First-principles data

r2SCAN run on Mn-for-Cu substitution at the coincidence-site-lattice interface of θ-CuAl2(001) (Al-terminated) and TaN(0001) (WC-type, N-terminated), substitutional at the most loosely packed Cu site, 1.08 nm² per solute, 3:15 supercell matching, rotation 15°, in-plane strain in TaN of 0.1% and -3.7% (remark: not checked against measurements; an idealized interface, with no sites tried inside the TaN) finished: segregation energy from a substitutional site in bulk CuAl2 (negative if bound) = -0.34 eV
RPBE+D4 run on Mn substituting for Al at the coincidence interface of Al-terminated θ-CuAl2(001) with two sheets of graphene, one solute atom per 1.08 nm², matched at 3:20 surface cells, rotated by 15°, graphene strained by 3.5% and -0.4% (remark: not checked against measurements; an idealized interface, with no sites tried inside the graphene; its dispersion energy is unsure; its electronic state is unsure) finished: segregation energy from a substitutional site in bulk CuAl2 (negative if bound) (most stable site) = 0.03 eV
r2SCAN run on Sn substituted at Cu sites of the θ-CuAl2(001)/TiN(001) coincidence interface, Al-terminated on the θ-CuAl2 side, interfacial solute density of one atom per 0.72 nm², 1:4 surface cells in coincidence at 0°, TiN side strained by 0.3% and 0.3% (remark: not checked against measurements; an idealized interface, with no sites tried inside the TiN; the solute relaxes over 1 Å off that site) finished: segregation energy from a substitutional site in bulk CuAl2 (negative if bound) (most stable site) = -0.05 eV
r2SCAN run on W_Cu at the (211) twin boundary in θ-CuAl2, 1 solute atom per 0.74 nm² (remark: not checked against measurements) finished: segregation energy from a substitutional site in bulk CuAl2 (negative if bound) (most stable site) = -0.73 eV